DFT results

HISS run on germanium monosulfide, Al-on-Ge substitution in a sheet, 1 in 16 (remark: doubtful) finished: conduction band minimum below the vacuum level = 4.0 eV
optB88-vdW run on ordered ReS₀.₅Se₀.₅Te in No. 2, sheet, 3 layers finished: conduction band minimum below the vacuum level = 4.2 eV
HSE06 run on Cs₂HOCl(010) surface in No. 11, 9.3 Å film finished: conduction band minimum below the vacuum level = 1.1 eV
GGA-PBEsol run on AuLiS₂(010) surface in No. 12, 12.4 Å film finished: conduction band minimum below the vacuum level = 4.5 eV
LAK run on CaTiF6 in C2/m, (100) surface, 12.3 Å film finished: conduction band minimum below the vacuum level = 4.5 eV
LDA run on CdSbO₂Cl(110) surface in No. 11, 6.6 Å film finished: conduction band minimum below the vacuum level = 4.2 eV
vdW-DF3-opt2 run on ordered BaSe₀.₅Te₀.₅(11-20) surface in No. 166, 19.0 Å film finished: conduction band minimum below the vacuum level = 2.8 eV
HSE06 run on Pb₄GeTe₅(110) surface in No. 79, 14.2 Å film finished: conduction band minimum below the vacuum level = 3.2 eV
HISS run on ordered BaZnSi₀.₅Sn₀.₅(11-20) surface in No. 187, 4.5 Å film finished: conduction band minimum below the vacuum level = 2.3 eV
r2SCAN+D4 run on ordered LiBr₀.₅I₀.₅(110) surface in No. 122, 10.7 Å film finished: conduction band minimum below the vacuum level = 1.7 eV
r2SCAN+D3(BJ)-ATM run on AlIn₂NAs₂(11-20) surface in No. 156, 3.9 Å film finished: conduction band minimum below the vacuum level = 3.7 eV
GGA-PBEsol run on ordered In₀.₄Ga₀.₂Al₀.₄Sb(100) surface in No. 119, 4.5 Å film finished: conduction band minimum below the vacuum level = 4.1 eV
HISS run on ordered GaTe₀.₅S₀.₅, sheet finished: conduction band minimum below the vacuum level = 3.9 eV
r²SCAN run on ZrO2 in C2/m, (010) surface, 11.8 Å film finished: conduction band minimum below the vacuum level = 2.4 eV [expt.: ZrO2 (phase not stated): electron affinity 2.07 eV]
r²SCAN run on LiMnF4 in P21/c, (110) surface, 8.5 Å film finished: conduction band minimum below the vacuum level = 5.5 eV
MS-PBEl run on ScLiSi₂O₆(001) surface in No. 15, 5.0 Å film finished: conduction band minimum below the vacuum level = 2.5 eV
HSE06 run on ordered Ga₀.₆Al₀.₄P₀.₆Sb₀.₄(11-20) surface in No. 160, 8.1 Å film finished: conduction band minimum below the vacuum level = 3.9 eV
AM05 run on Tl2HgGeTe4 in I-42m, (100) surface, 4.2 Å film finished: conduction band minimum below the vacuum level = 4.2 eV
LDA run on potassium chromite(11-20) surface in No. 194, 7.6 Å film (remark: not the ground state) finished: conduction band minimum below the vacuum level = 1.5 eV
LDA run on InP in P42/mnm, (100) surface, 17.9 Å film finished: conduction band minimum below the vacuum level = 4.5 eV [expt.: InP (F-43m): electron affinity 4.3 eV ((100) face, cleaned and annealed surface, UV photoemission)]
r2SCAN+D3(BJ)-ATM run on ScLuY₂O₆(11-20) surface in No. 187, 5.4 Å film finished: conduction band minimum below the vacuum level = 1.5 eV
PBEsol+D3 run on MgHgS2 in Cm, (010) surface, 10.3 Å film finished: conduction band minimum below the vacuum level = 4.4 eV
r²SCAN run on RbAuC2 in P4/mmm, (110) surface, 9.5 Å film finished: conduction band minimum below the vacuum level = 2.5 eV
r2SCAN+D4+SOC run on ordered In₀.₇₅Ga₀.₂₅Te₀.₁₂₅Se₀.₈₇₅ in No. 8, sheet, 1 layer (remark: doubtful) finished: conduction band minimum below the vacuum level = 4.1 eV